DFT results

When Be2Ni5Mn4Al2Ge5O24 (#1) is calculated with r2SCAN (remark: the magnetic order is undecided), the net spin moment is 0.00 μB per atom.
We ran r2SCAN on Ti5Si2O (#55) and found that its net spin moment is 0.00 μB per atom.